Calculated properties

DFT-HSE06 gives VFeB2 (Amm2) (pressurized to 10 GPa) a calculated E_gap of 0.0 eV.